crystal	space group	case	method	remark	result
4H-silicon carbide	-	calcium on the silicon site, 4H polytype, charge -1, spin 1/2, on the quasi-cubic site of Si, about Cs symmetry, nucleus: C with 4 Si at 1.87 to 1.89 Å, 2.91 Å from the atom with the most spin, mean of 2 alike	HSE06	-	isotropic ¹³C hyperfine coupling a 3.51 MHz; axial ¹³C hyperfine coupling b (A∥ = a + 2b) 1.70 MHz; net spin on the atom (in its Voronoi cell) 0.011 electrons; net s spin on the atom (in its PAW sphere) 0.001 electrons; net p spin on the atom (in its PAW sphere) 0.006 electrons
C	Fd-3m	Rh on C's site, charge 0, spin 1/2, about C3v symmetry, nucleus: C with 4 C at 1.52 to 1.54 Å, 3.65 Å from the atom with the most spin, mean of 3 alike	r2SCAN on HSE06 geometries	in a test radical the isotropic part was over 25% off the all-electron value	isotropic ¹³C hyperfine coupling a 9.20 MHz; axial ¹³C hyperfine coupling b (A∥ = a + 2b) 1.21 MHz